Simulation summary

r²SCAN+rVV10 gives SrCd(OH)2Cl2 [P3m1] a Bader partial charge averaged over Sr sites of 1.61 e, a Bader partial charge averaged over Cd sites of 1.32 e, a Bader partial charge averaged over O sites of -1.29 e, a Bader partial charge averaged over H sites of 0.58 e and a Bader partial charge averaged over Cl sites of -0.75 e.
HSE06 gives MoSb2S [C2/m] a computed SOC-corrected band gap of 0.00 eV.
r²SCAN+rVV10 predicts that KSrGeCl5 [C2/c] has a heat of formation of -1.96 eV/atom.
r²SCAN+rVV10 predicts that Tl3La2CeTe6 [C2/m] has a net magnetic moment μ of 0.08 μ_B/atom.
r2SCAN gives Au4SnSb3 [Imm2] a 5s orbital population per Sb atom (occupied states) of 1.9, a Sb 5s-band center vs. EF (occupied states) of -9.35 eV, a 5p orbital population per Sb atom (occupied states) of 3.4 and a Sb 5p-band center vs. EF (occupied states) of -3.51 eV.
r²SCAN+U gives Ba6PuO8 [Fm-3m] a 5p orbital population per Ba atom (occupied states) of 5.9, a barycentre of the filled part of the Ba 5p band referenced to the valence band edge Ev of -12.01 eV, a 6d orbital population per Pu atom (occupied states) of 1.5, a barycentre of the filled part of the Pu 6d band referenced to the valence band edge Ev of -2.82 eV, a 5f orbital population per Pu atom (occupied states) of 4.8 and a barycentre of the filled part of the Pu 5f band referenced to the valence band edge Ev of -1.16 eV.
r²SCAN+rVV10 predicts that Sr6Bi2PN [P21/c] has an EFG Vzz (Bi) of 11.9 ×10²¹ V/m², an asymmetry parameter of the electric field gradient at Bi of 0.77, a Bi NQCC (absolute value) of 121 MHz, a position of the highest-frequency peak in the bismuth NQR spectrum of 19.2 MHz, an EFG Vzz (P) of 0.46 ×10²¹ V/m² and an asymmetry parameter of the electric field gradient at P of 0.92.
r²SCAN+U predicts that Na2BaPuCl8 [P2/m] has an atomic volume of 30.6 Å3/atom.
r2SCAN gives Sc2ZrP [Cmcm] a logarithmic volume derivative of the magnetic moment of 1.04 and a K of 95.3 GPa.
r²SCAN+rVV10 gives NbNiSe2 [P21/c] a heat of formation of -0.72 eV/atom.
r²SCAN+U predicts that Ag3Ni3PdO8 [C2/m] has a Bader partial charge averaged over Ag sites of 0.61 e, a Bader partial charge averaged over Ni sites of 1.44 e, a Bader partial charge averaged over Pd sites of 1.50 e and a Bader partial charge averaged over O sites of -0.96 e.
r2SCAN predicts that Yb2Zn(SO4)2(TeO3)2 [P-1] has a bulk modulus K of 43 GPa.